First-principles data

When MgSiO3 (enstatite, Pbca) is measured, the band gap is 8.8 eV (300 K, normal-incidence specular reflectance). DFT-PBEsol predicts that ilmenite-type magnesium metasilicate has a theoretical lowest direct bandgap of 5.771 eV.

DFT-PBEsol predicts that neutral interstitial P (P_i) in rhombohedral ordered InP0.5Sb0.5 (R3m) (supercell size: 28 atoms) has a D(E) averaged from about 0.4 eV below to about 0.4 eV above E_F of 0.143 states/eV per atom.

HSE06@PBE predicts that fergusonite lanthanum niobate (010) (slab thickness = 17.1 Å) has an electron affinity (EA) of 2.5 eV.

HSE06@PBE gives Ba2HfZrO6 (Fm-3m) a theoretical largest E_g near the Fermi energy of 5.207 eV and a theoretical energy gap between occupied and unoccupied states of 5.207 eV.